LAK on r²SCAN geometries run on amorphous In-Ga oxide (In:Ga = 1:5), Ga atom (bonded to 4 O; 2.92 Å from the defect) at an O vacancy holding one H (charge -1; as H on metal; the missing O was bonded to 3 Ga; nearest metals Ga at 1.8 Å, Ga at 1.8 Å, Ga at 2.0 Å, Ga at 3.3 Å and Ga at 3.6 Å) (remark: such values missed their lab check; a learned potential made the glass; metals trap two of the electrons, and in HSE06 such forms are almost never as stable as charge +1) finished: ⁷¹Ga C_Q = -25.8 MHz
DFT (r2SCAN) run on In-Ga-O in the amorphous phase (In:Ga at. ratio 1:1), Ga atom (bonded to 4 O at 1.82 to 1.93 Å), undefected host, quenched structure no. 6 (remark: such values missed their lab check; a learned potential made the glass) finished: ⁷¹Ga C_Q = 19.0 MHz, asymmetry parameter η of the electric field gradient tensor = 0.31
LAK on r²SCAN geometries run on amorphous InGaZnO_x (In/Ga/Zn molar ratio 1/4/1), Ga atom (bonded to 4 O; 3.77 Å from the defect) at interstitial H (charge +1; as a hydroxyl; nearest metals Ga at 2.5 Å, Ga at 2.6 Å, Ga at 2.6 Å, Ga at 3.1 Å and Ga at 3.2 Å) (remark: such values missed their lab check; a learned potential made the glass) finished: ⁷¹Ga C_Q = 16.4 MHz
HSE06 on r²SCAN geometries run on amorphous InGaZnO_x (In/Ga/Zn molar ratio 3/2/1), Ga atom (neighbours O at 1.83, 1.85, 1.87 and 1.90 Å; nearest metal In at 3.11 Å; 2.25 Å from the defect) at interstitial H (charge +1; as a hydroxyl; nearest metals Ga at 2.2 Å, Ga at 2.4 Å, Zn at 2.5 Å, In at 3.0 Å and In at 3.0 Å) (remark: such values missed their lab check; a learned potential made the glass) finished: ⁷¹Ga C_Q = -24.4 MHz, asymmetry parameter η of the electric field gradient tensor = 0.26
DFT (r2SCAN) run on Ga-Zn-O in the amorphous phase (Ga:Zn at. ratio 5:1), Ga atom (bonded to 4 O; 2.63 Å from the defect) at an O vacancy (charge +2; the missing O was bonded to 3 Ga; nearest metals Ga at 1.9 Å, Ga at 2.6 Å, Ga at 2.8 Å, Ga at 3.0 Å and Ga at 3.0 Å) (remark: such values missed their lab check; a learned potential made the glass; includes a lasting rearrangement of the glass) finished: ⁷¹Ga C_Q = 24.7 MHz, asymmetry parameter η of the electric field gradient tensor = 0.63
DFT (r2SCAN) run on Ga-Zn-O in the amorphous phase (Ga:Zn at. ratio 1:1), Ga atom (bonded to 6 O; 2.73 Å from the defect) at interstitial H (charge +1; as a hydroxyl; nearest metals Ga at 2.3 Å, Ga at 2.3 Å, Zn at 2.4 Å, Ga at 2.7 Å and Zn at 3.0 Å) (remark: such values missed their lab check; a learned potential made the glass; includes a lasting rearrangement of the glass) finished: ⁷¹Ga C_Q = 10.0 MHz, asymmetry parameter η of the electric field gradient tensor = 0.32
LAK on r²SCAN geometries run on amorphous InGaZnO_x (In/Ga/Zn molar ratio 4/1/1), Ga atom (bonded to 4 O; 3.91 Å from the defect) at an O vacancy with one H 4.1 Å away (charge -1; as H on metal; the missing O was bonded to 3 In and 1 Ga; the metals nearest to the vacant site are In at 1.6 Å, In at 1.7 Å, In at 2.5 Å, In at 3.3 Å and In at 3.4 Å) (remark: such values missed their lab check; a learned potential made the glass; it may ionize in a larger cell; metals trap two of the electrons, and in HSE06 such forms are almost never as stable as charge +1) finished: ⁷¹Ga C_Q = -12.2 MHz
HSE06 on r²SCAN geometries run on Ga-Zn-O in the amorphous phase (Ga:Zn at. ratio 1:5), Ga atom (bonded to 4 O; 3.51 Å from the defect) at interstitial H (charge -1; as H on metal; nearest metals Zn at 1.6 Å, Zn at 1.7 Å, Ga at 3.3 Å, Zn at 3.4 Å and Zn at 3.5 Å) (remark: such values missed their lab check; a learned potential made the glass; usually not the lowest form at this charge; includes a lasting rearrangement of the glass) finished: ⁷¹Ga C_Q = 14.6 MHz
HSE06 on r²SCAN geometries run on In-Ga-O in the amorphous phase (In:Ga at. ratio 1:2), Ga atom (bonded to 4 O; 2.38 Å from the defect) at interstitial H (charge -1; as a hydroxyl; nearest metals Ga at 2.4 Å, Ga at 2.5 Å, Ga at 2.8 Å, In at 2.9 Å and In at 3.2 Å) (remark: such values missed their lab check; a learned potential made the glass; metals trap two of the electrons, and in HSE06 such forms are almost never as stable as charge +1; includes a lasting rearrangement of the glass) finished: ⁷¹Ga C_Q = 14.5 MHz
DFT (r2SCAN) run on amorphous InGaZnO_x (In/Ga/Zn molar ratio 1/3/2), Ga atom (bonded to 5 O; to 4 O without the defect; 3.35 Å from the defect) at an O vacancy holding two H (charge 0; as two H on metals; the missing O was bonded to 1 Ga and 3 Zn; nearest metals Zn at 1.7 Å, Zn at 2.0 Å, Ga at 2.3 Å, Zn at 2.9 Å and Ga at 3.2 Å) (remark: such values missed their lab check; a learned potential made the glass) finished: ⁷¹Ga C_Q = 21.3 MHz, asymmetry parameter η of the electric field gradient tensor = 0.61
DFT (r2SCAN) run on amorphous Ga-Zn oxide (Ga:Zn = 2:1), Ga atom (bonded to 4 O at 1.79 to 1.89 Å), defect-free, quenched sample 7 (remark: such values missed their lab check; a learned potential made the glass) finished: ⁷¹Ga C_Q = -14.1 MHz, asymmetry parameter η of the electric field gradient tensor = 0.67
LAK on r²SCAN geometries run on amorphous InGaZnO_x (In/Ga/Zn molar ratio 2/3/1), Ga atom (bonded to 4 O; 3.39 Å from the defect) at an O vacancy holding one H (charge -1; as H on metal; the missing O was bonded to 2 In, 1 Ga and 1 Zn; nearest metals In at 1.7 Å, Zn at 2.2 Å, Ga at 2.3 Å, In at 3.1 Å and Ga at 3.4 Å) (remark: such values missed their lab check; a learned potential made the glass; it may ionize in a larger cell; metals trap two of the electrons, and in HSE06 such forms are almost never as stable as charge +1) finished: ⁷¹Ga C_Q = 10.1 MHz
DFT (r2SCAN) run on amorphous InGaZnO_x (In/Ga/Zn molar ratio 1/3/6), Ga atom (bonded to 5 O; 3.70 Å from the defect) at an O vacancy (charge 0; the missing O was bonded to 3 In and 1 Zn; nearest metals In at 2.0 Å, Zn at 2.4 Å, In at 2.5 Å, In at 2.5 Å and In at 3.0 Å) (remark: such values missed their lab check; a learned potential made the glass; it may ionize in a larger cell) finished: ⁷¹Ga C_Q = -25.4 MHz, asymmetry parameter η of the electric field gradient tensor = 0.03
LAK on r²SCAN geometries run on Ga-Zn-O in the amorphous phase (Ga:Zn at. ratio 1:2), Ga atom (bonded to 4 O; 1.92 Å from the defect) at an O vacancy (charge +2; the missing O was bonded to 1 Ga and 2 Zn; nearest metals Zn at 1.8 Å, Ga at 1.9 Å, Zn at 2.2 Å, Ga at 3.1 Å and Zn at 3.4 Å) (remark: such values missed their lab check; a learned potential made the glass; includes a lasting rearrangement of the glass) finished: ⁷¹Ga C_Q = -29.7 MHz
HSE06 on r²SCAN geometries run on In-Ga-O in the amorphous phase (In:Ga at. ratio 3:1), Ga atom (bonded to 6 O; 2.41 Å from the defect) at two interstitial H from a split H2 (charge 0; as one H on metal and a hydroxyl; the metals nearest to either H are In at 1.9 Å, In at 2.4 Å, Ga at 2.4 Å, In at 2.5 Å and In at 2.9 Å) (remark: such values missed their lab check; a learned potential made the glass; the sign means little, as η is near 1) finished: ⁷¹Ga C_Q = 12.6 MHz
HSE06 on r²SCAN geometries run on non-crystalline Ga2O3, Ga atom (bonded to 4 O; 3.14 Å from the defect) at an O vacancy (charge +2; the missing O was bonded to 3 Ga; nearest metals Ga at 2.0 Å, Ga at 2.2 Å, Ga at 2.6 Å, Ga at 3.1 Å and Ga at 3.4 Å) (remark: such values missed their lab check; a learned potential made the glass) finished: ⁷¹Ga C_Q = 12.6 MHz